short-circuited TiN(111)/Hf0.5Zr0.5O2(001)/TiN(111) capacitor with a polar Pca2_1 film and Ti-terminated electrodes, 8 cation planes thick, ordered alloy, rock-salt TiN strained to fit the film, abrupt single-domain model, polarization counted from cubic fluorite, with Al in place of the metal of the electrode's first plane at its top interface, at the bottom electrode
functional: RPBE on r2SCAN+rVV10 geometries
remark: the same calculation in r2SCAN+rVV10 missed its lab check; electrons in the film probably pin an interface's barrier; includes any change in the interface's bonding
ferroelectric modulation of the electron barrier height (polarisation away from minus towards the electrode): 0.56 eV

short-circuited IrO2(100)/Hf0.5Zr0.5O2(001)/IrO2(100) capacitor with a polar Pca2_1 film and O-terminated electrodes, 8 cation planes thick, ordered alloy, rutile IrO2 strained to fit the film, abrupt single-domain model, polarization counted from cubic fluorite, with 1/2 O removed for each outermost cation at its top interface, at the bottom electrode
functional: TASK on r2SCAN+rVV10 geometries
remark: the same calculation in r2SCAN+rVV10 missed its lab check; an electrode reconstructed; includes any change in the interface's bonding
ferroelectric modulation of the electron barrier height (polarisation away from minus towards the electrode): 2.35 eV